First-principles data

According to DFT (PBEsol), the (100) monoclinic Ag₃Au₂Mg₂ surface (#12) (4.4 Å slab) has an average DOS within approximately ±0.2 eV of the Fermi level of 0.315 states/eV per atom.